{"compound": "W₉Tc₁₁Zn₃Si₃₇", "space_group": "P4mm", "method": "r2SCAN", "ρ_calc [g/cm³]": 8.36, "formation energy with respect to competing phases [meV/atom]": 38, "N(EF) [per eV per atom]": 0.20}
{"compound": "Ti₄Cd₂Zn₂B₇", "space_group": "P3̄m1", "method": "r2SCAN", "ρ_calc [g/cm³]": 6.06, "formation energy with respect to competing phases [meV/atom]": 36, "E_coh [eV per atom]": 5.25, "N(EF) [per eV per atom]": 0.20}
{"compound": "KAuIn2S4", "space_group": "P-3m1", "method": "r2SCAN+rVV10", "ρ_calc [g/cm³]": 5.24, "formation energy with respect to competing phases [meV/atom]": 6, "E_coh [eV per atom]": 3.62}
{"compound": "KMn2(PO4)3", "space_group": "P213", "method": "r2SCAN+U", "ρ_calc [g/cm³]": 3.29, "formation energy with respect to competing phases [meV/atom]": 21}
{"compound": "MoFeP", "space_group": "Pnma", "method": "r2SCAN", "ρ_calc [g/cm³]": 8.48, "formation energy with respect to competing phases [meV/atom]": 16, "E_coh [eV per atom]": 5.02, "N(EF) [per eV per atom]": 0.37}
{"compound": "KNbO₂", "space_group": "P6̄m2", "method": "r2SCAN+rVV10", "ρ_calc [g/cm³]": 5.45, "formation energy with respect to competing phases [meV/atom]": -9, "E_coh [eV per atom]": 5.74}
{"compound": "TaO(AsO4)", "space_group": "Pnma", "method": "r2SCAN", "ρ_calc [g/cm³]": 5.16, "E_coh [eV per atom]": 5.76}
{"compound": "BeAl₄B₂O₁₀", "space_group": "P2₁/c", "method": "r2SCAN", "ρ_calc [g/cm³]": 3.72, "formation energy with respect to competing phases [meV/atom]": 44, "E_coh [eV per atom]": 6.50}
{"compound": "Mg3Ga2Te4O18", "space_group": "R32", "method": "r2SCAN", "ρ_calc [g/cm³]": 5.58, "formation energy with respect to competing phases [meV/atom]": 47, "E_coh [eV per atom]": 4.32}
{"compound": "Pr₂IrAg", "space_group": "P2₁/m", "method": "r2SCAN", "ρ_calc [g/cm³]": 9.51, "formation energy with respect to competing phases [meV/atom]": -7, "N(EF) [per eV per atom]": 0.70}
{"compound": "CsRbSiTe3", "space_group": "P2/m", "method": "r2SCAN+rVV10", "ρ_calc [g/cm³]": 4.15, "formation energy with respect to competing phases [meV/atom]": 10, "E_coh [eV per atom]": 3.14}
{"compound": "V₅S₈ (pentavanadium octasulfide)", "space_group": "P3m1", "method": "r2SCAN", "ρ_calc [g/cm³]": 3.76, "formation energy with respect to competing phases [meV/atom]": 32, "E_coh [eV per atom]": 4.78, "N(EF) [per eV per atom]": 0.49, "experiment": "V5S8 (C2/m): density = 3.9 g/cm³ (single crystal, F2/m setting, measured density)"}